Heusler SnNi2Li, (110)-oriented surface, film 4.2 angstroms in thickness; r2SCAN meta-GGA; surface energy γ 0.9 J/m2
TaAs in I41md, (100) surface, 3.5 Å film; DFT (PBE); surface energy γ 1.6 J/m2
trigonal Al2PSb in P3m1, (11-20)-oriented surface, film 8.2 angstroms in thickness; r²SCAN+D3(BJ) (remark: doubtful: it includes the strain energy of another functional's geometry); surface energy γ 0.7 J/m2
ilmenite nickel(II) titanate, (0001)-oriented surface, film 18.4 angstroms in thickness; PET-OMat-S (machine-learned potential); surface energy γ 1.7 J/m2
orthorhombic InScYN3 in Imm2, (010)-oriented surface, film 4.7 angstroms in thickness; PET-OMAD-S (machine-learned potential); surface energy γ 0.9 J/m2
AlZr2N MAX phase, (10-10)-oriented surface, film 11.2 angstroms in thickness; PET-OMAD-S (machine-learned potential); surface energy γ 2.1 J/m2
monoclinic Si4C3Ge in Cm, (010)-oriented surface, film 8.1 angstroms in thickness; r2SCAN meta-GGA (remark: doubtful: it includes the strain energy of another functional's geometry); surface energy γ 1.1 J/m2
Zr2AlC MAX phase in P63/mmc, (11-20) surface, 6.6 Å film; DFT (PBE) (remark: doubtful: it includes the strain energy of another functional's geometry); surface energy γ 2.1 J/m2
rhombohedral strontium subnitride in R-3m, (11-20)-oriented surface, film 7.6 angstroms in thickness; DFT-LDA (remark: doubtful: it includes the strain energy of another functional's geometry); surface energy γ 0.6 J/m2
orthorhombic Fe2BaS3 in Cmcm, (110)-oriented surface, film 6.8 angstroms in thickness; SevenNet-l3i5 (machine-learned potential); surface energy γ 0.2 J/m2
LiBeAs in P4/nmm, (100) surface, 9.4 Å film; r²SCAN+D3(BJ) (remark: doubtful: it includes the strain energy of another functional's geometry); surface energy γ 0.9 J/m2
rhombohedral AlSc2YN4 in R3m, (11-20)-oriented surface, film 6.4 angstroms in thickness; DFT-LDA (remark: doubtful: it includes the strain energy of another functional's geometry); surface energy γ 2.4 J/m2